Simulation summary

Within transition-state theory on RPBE, Pt/Co(0001) (single adatom, B step, triangular microfacet) (remark: the same calculation in r2SCAN+rVV10 missed its lab check on barriers; the adatom is metastable, as it's lower once it enters or rearranges the surface) is found to have a step-edge diffusion hop rate per path along the lower side of the step at 25 °C of 11000 s⁻¹, a step-edge diffusion hop rate per path along the lower side of the step at 100 °C of 460000 s⁻¹, a step-edge diffusion hop rate per path along the lower side of the step at 250 °C of 3.3e+07 s⁻¹ and a step-edge diffusion hop rate per path along the lower side of the step at 400 °C of 3.6e+08 s⁻¹.